Computed values

GeC7 [P-43m]
functional: HSEsol
computed band gap: 3.35 eV